CaSn3 (space group Pm-3m) / LDA / theoretical bandgap: 0.00 eV